DFT results

interstitial O in amorphous In-Ga-Zn oxide (In:Ga:Zn = 1:1:2), charge -2, as an oxide ion, with O bonded to Ga at 1.89 Å, Ga at 1.92 Å, Zn at 1.94 Å
functional: r2SCAN
remark: a learned potential made the glass
highest defect-mode frequency in the harmonic, fixed-host approximation: 625 1/cm
Bader charge of that O: -1.32 e